PET-MAD-S 1.6 (machine-learned potential) gives rhombohedral ZnInAlS₄ (space group R3m) a lowest zone-center optical phonon frequency (negative if imaginary) of 57.86 cm^-1. PBE+D3(BJ) predicts that Sb2SSeTe (space group Pm) has a lowest zone-center optical phonon frequency (negative if imaginary) of 40.29 cm^-1. r2SCAN+rVV10 predicts that rhombohedral Cs₂TiCl₃Br₃ (space group R3m) has a lowest zone-center optical phonon frequency (negative if imaginary) of 49.49 cm^-1. PET-MAD-S 1.6 (machine-learned potential) predicts that trigonal SnGe₂SeTe₂ (space group P3m1) has a lowest zone-center optical phonon frequency (negative if imaginary) of 46.56 cm^-1.